We ran r²SCAN on an O atom (bonded to 2 In and 1 Zn; 2.79 Å from the defect) at interstitial H (charge -1; as H on metal; nearest metals Zn at 1.6 Å, Zn at 1.7 Å, In at 2.6 Å, In at 2.7 Å and In at 3.5 Å) in amorphous mixed oxide of indium, gallium and zinc in the atomic proportions 3:1:1 (remark: such values missed their lab check; a learned potential made the glass; usually not the lowest form at this charge; includes a lasting rearrangement of the glass) and found that its ¹⁷O quadrupole coupling constant (C_Q) is 6.05 MHz and its ηQ is 0.37.
We ran r2SCAN molecular dynamics on one impact of a neutral 50 eV Ar atom on Si(100)-2×1 fully covered by Cl-Si-Si-Cl dimers (incident at 75° from the normal, on a line that passes 0.97 Å from Cl 1.9 Å above the top and 0.70 Å from Cl 1.9 Å above the top, slab at 0 K, depths below the host's highest atom, negative above it) (remark: one trajectory, not a mean) and found that its potential energy change at 118.4 fs is 3.64 eV and its potential energy change at 159.4 fs is 3.59 eV.